DFT results

[r2SCAN meta-GGA] vanadium aluminum carbide (V2AlC) [P6_3/mmc, #194], Ag interstitial (Ag_i): local magnetic moment on Ag = 0 Bohr magnetons, V_rel = 19.5 Å³, shortest silver-aluminum distance = 2.23 Å, shortest silver-vanadium distance = 2.74 Å